HSE run on Pd₆TaHf (P6₃/mmc), neutral C interstitial, 32-atom supercell, elemental reference states (remark: doubtful: it includes the strain energy of another functional's geometry) finished: defect formation energy = 2.18 eV
HSE run on ordered Ge₀.₂Si₀.₈ (I4₁/a), neutral Si vacancy, 40-atom supercell, Si-rich conditions (remark: doubtful: it includes the strain energy of another functional's geometry) finished: defect formation energy = 4.16 eV
r2SCAN+SOC run on InPd₂Sr (P6₃/mmc), neutral Sr vacancy, 32-atom supercell, elemental reference states (remark: doubtful: it includes the strain energy of another functional's geometry) finished: defect formation energy = 3.49 eV
r²SCAN run on MgMn2Rh3 (P4/mmm), neutral Rh vacancy (14-fold site), 24-atom cell, from the pure elements finished: defect formation energy = 1.85 eV